DFT results

Sc-doped wurtzite AlN (50% of cations replaced), dopants in full columns along [0001], stress-free, Al24Sc24N48 cell by PBEsol => ε_11^S (static, ⊥ c) 10.97, static dielectric constant parallel to c at constant strain, ε_∥^S 21.92
wurtzite ZnO with Mg on 58.3% of the cation sites, stress-free, one quasi-random Mg28Zn20O48 cell by HSE06 (remark: not checked against measurements) => ε_11^S (static, ⊥ c) 6.35, static dielectric constant parallel to c at constant strain, ε_∥^S 7.47
Mg and Ti co-doped wurtzite AlN (16.7% and 16.7% of cation sites, respectively), stress-free, one quasi-random Al32Mg8Ti8N48 cell by PBEsol => ε_11^S (static, ⊥ c) 9.97, static dielectric constant parallel to c at constant strain, ε_∥^S 12.60
Mg and Ge co-doped wurtzite AlN (4.17% and 4.17% of cation sites, respectively), stress-free, one quasi-random Al44Mg2Ge2N48 cell by r2SCAN => ε_11^S (static, ⊥ c) 7.86, static dielectric constant parallel to c at constant strain, ε_∥^S 9.24
Be and Ge co-doped wurtzite AlN (12.5% and 12.5% of cation sites, respectively), stress-free, one quasi-random Al36Be6Ge6N48 cell by PBEsol => ε_11^S (static, ⊥ c) 9.05, static dielectric constant parallel to c at constant strain, ε_∥^S 10.60
wurtzite GaN with Ca on 25% of the cation sites and Ta on 12.5% of the cation sites, stress-free, one quasi-random Ga30Ca12Ta6N48 cell by LDA (remark: not checked against measurements) => ε_11^S (static, ⊥ c) 12.51, static dielectric constant parallel to c at constant strain, ε_∥^S 14.34
Li and B co-doped wurtzite ZnO (8.33% and 8.33% of cation sites, respectively), stress-free, one quasi-random Zn40Li4B4O48 cell by PBEsol (remark: not checked against measurements) => ε_11^S (static, ⊥ c) 10.35, static dielectric constant parallel to c at constant strain, ε_∥^S 10.48
wurtzite Al0.67Sc0.33N containing 16.7 at.% lanthanum relative to total cations, (0001) film at +3% biaxial strain, one quasi-random Al24Sc16La8N48 cell by r2SCAN (remark: not checked against measurements) => ε_11^S (static, ⊥ c) 13.82, static dielectric constant parallel to c at constant strain, ε_∥^S 18.55
wurtzite GaN containing 37.5 at.% scandium relative to total cations, stress-free, one quasi-random Ga30Sc18N48 cell by r2SCAN (remark: not checked against measurements) => ε_11^S (static, ⊥ c) 10.82, static dielectric constant parallel to c at constant strain, ε_∥^S 13.48
wurtzite-type Ga0.75Sc0.25N with charge-balanced vacancy concentrations of 4.17% on the cation sublattice and 4.17% on the N sublattice, stress-free, one quasi-random Ga34Sc12N46 cell by LDA (remark: not checked against measurements) => ε_11^S (static, ⊥ c) 12.04, static dielectric constant parallel to c at constant strain, ε_∥^S 13.85
wurtzite GaN containing 16.7 at.% scandium relative to total cations, (0001) film at +2% biaxial strain, one quasi-random Ga40Sc8N48 cell by LDA (remark: not checked against measurements) => ε_11^S (static, ⊥ c) 10.89, static dielectric constant parallel to c at constant strain, ε_∥^S 12.81
wurtzite ZnO with Cd on 8.33% of the cation sites, stress-free, one quasi-random Zn44Cd4O48 cell by PBEsol (remark: not checked against measurements; the gap is narrow, which makes responses unsure) => ε_11^S (static, ⊥ c) 10.58, static dielectric constant parallel to c at constant strain, ε_∥^S 11.40